Computed values

CuMo8 [I4/mmm], using the TiMo8 cell parameters
functional: HSE06
density of states within about 0.2 eV of the Fermi level: 0.597 states/eV per atom

CsLaGe2O6 [P4/mmm]
functional: r2SCAN
density of states within about 0.2 eV of the Fermi level: 0.089 states/eV per atom